formula	system	functional	remark	nuclear quadrupole coupling constant C_Q of ¹⁷O [MHz]
a-Ga-Zn-O (cation ratio Ga:Zn = 1:2)	O atom (bonded to 1 Ga and 3 Zn; 3.28 Å from the defect) at an O vacancy (charge +2; the missing O was bonded to 1 Ga and 2 Zn; nearest metals Zn at 1.8 Å, Ga at 1.9 Å, Zn at 2.2 Å, Ga at 3.1 Å and Zn at 3.4 Å)	LAK on r2SCAN geometries	such values missed their lab check; a learned potential made the glass; includes a lasting rearrangement of the glass	1.47
a-In–Ga–Zn–O with cation ratio In:Ga:Zn = 5:1:3	O atom (bonded to 2 In, 1 Ga and 1 Zn; 3.10 Å from the defect) at an O vacancy with one H 3.8 Å away (charge -1; as H on metal; the missing O was bonded to 1 Ga and 2 Zn; the metals nearest to the vacant site are In at 1.6 Å, In at 1.8 Å, Zn at 1.9 Å, Zn at 3.5 Å and In at 3.6 Å)	LAK on r2SCAN geometries	such values missed their lab check; a learned potential made the glass; it may ionize in a larger cell; metals trap two of the electrons, and in HSE06 such forms are almost never as stable as charge +1	1.87